DFT results

[PET-OMat-S (machine-learned potential)] Mo3S5TaTe3 (Pm, no. 6), neutral Ta-on-Te antisite defect (site 1 of 3), 24-atom cell, from the pure elements (remark: doubtful: it includes the strain energy of another functional's geometry): defect formation energy = 2.11 eV
[PET-OMat-S (machine-learned potential)] Cu4TiP2As2 (P4/mmm), neutral Ti vacancy, 36-atom cell, from the pure elements: defect formation energy = 3.10 eV
[SevenNet-0 (machine-learned potential)] BaO6Sb2 (P-31m, no. 162), neutral missing O atom, 27-atom cell, from the pure elements: defect formation energy = 4.21 eV
[vdW-DF-C09] β-InSe, neutral missing Se atom, under +1.5% of biaxial strain in the (0001) plane, 32-atom cell, In-rich (remark: doubtful: it includes the strain energy of another functional's geometry): defect formation energy = 1.50 eV
[GGA-PBEsol] C4SiSn3 (P-43m, no. 215), neutral missing C atom, 32-atom cell, from the pure elements: defect formation energy = 1.50 eV
[GGA-PBE] N5Sc4Y (R-3m, no. 166), neutral interstitial H, 30-atom cell, from the pure elements (remark: doubtful: it includes the strain energy of another functional's geometry): defect formation energy = 0.89 eV
[GGA-PBEsol] HfZrTi2O8 (I-4), neutral Ti vacancy (site 2 of 2), 24-atom cell, from the pure elements (remark: doubtful: it includes the strain energy of another functional's geometry): defect formation energy = 15.25 eV
[SevenNet-0 (machine-learned potential)] Ge3Si (R-3m, no. 166), neutral Ge-on-Si antisite defect, 72-atom cell, Si-rich: defect formation energy = -0.01 eV
[GGA-PBEsol] HfZrTi2N4 (Pmmm), neutral Zr vacancy, 32-atom cell, from the pure elements: defect formation energy = 3.81 eV
[GGA-PBEsol] Sn2Si3C4Ge (Cm), neutral Ge-on-Sn antisite (next to 3 C and 1 Ge), 30-atom cell, from the pure elements (remark: doubtful: it includes the strain energy of another functional's geometry): defect formation energy = -0.31 eV
[GGA-PBE] NiPtSi2 (Pmn21, no. 31), neutral Si-on-Pt antisite defect, 32-atom cell, from the pure elements: defect formation energy = 3.02 eV
[revPBE+D3(BJ)] Br2F8KNa (I422, no. 97), neutral missing Br atom, 24-atom cell, from the pure elements (remark: doubtful: it includes the strain energy of another functional's geometry): defect formation energy = 4.26 eV
[r²SCAN] Se4TaW (P-6m2, no. 187), neutral missing W atom, 24-atom cell, from the pure elements (remark: doubtful: it includes the strain energy of another functional's geometry): defect formation energy = 4.57 eV
[PET-OMat-S (machine-learned potential)] orthorhombic PdS2, neutral missing S atom, 24-atom cell, Pd-rich (remark: doubtful: it includes the strain energy of another functional's geometry): defect formation energy = 1.33 eV
[PBE+D3(BJ)] AlCuSb2Te5 (P3m1, no. 156), neutral Al-on-Cu antisite defect, 36-atom cell, from the pure elements: defect formation energy = -0.53 eV
[AM05] dhcp Al (P63/mmc), neutral Al vacancy (site 1 of 2), 36-atom cell, from the pure elements (remark: doubtful: it includes the strain energy of another functional's geometry): defect formation energy = 0.97 eV
[MACE-MPA-0 (machine-learned potential)] CaMgTe2 (P3m1, no. 156), neutral Mg interstitial, under +1.2% of biaxial strain in the (0001) plane, 36-atom cell, from the pure elements: defect formation energy = 1.49 eV
[GGA-PBEsol] B20 NiSi, neutral missing Ni atom, 32-atom cell, Si-rich: defect formation energy = 0.19 eV
[GGA-PBEsol] In3GaPAs3 (Pmm2), neutral As-on-In antisite (site 1 of 3), 32-atom cell, from the pure elements: defect formation energy = 1.73 eV
[GGA-PBE] WMo2Si6 (C222), neutral W vacancy, 36-atom cell, from the pure elements (remark: doubtful: it includes the strain energy of another functional's geometry): defect formation energy = 2.32 eV
[GGA-PBE] Co4GeSi3 (R3), neutral Si-on-Ge antisite, 32-atom cell, from the pure elements (remark: doubtful: it includes the strain energy of another functional's geometry): defect formation energy = -1.05 eV
[SevenNet-0 (machine-learned potential)] GaSb (I-4m2, no. 119), neutral Sb-on-Ga antisite defect, 32-atom cell, Ga-rich: defect formation energy = 0.08 eV
[r²SCAN] Cu5Sr (P6/mmm, no. 191), neutral missing Cu atom (6-fold site), under +3% of biaxial strain in the (0001) plane, 36-atom cell, Sr-rich (remark: doubtful: it includes the strain energy of another functional's geometry): defect formation energy = 0.82 eV
[PET-OMAD-S (machine-learned potential)] Mo3S8Sn (P-6m2, no. 187), neutral missing Mo atom (site 1 of 2), 36-atom cell, from the pure elements (remark: doubtful: it includes the strain energy of another functional's geometry): defect formation energy = 6.23 eV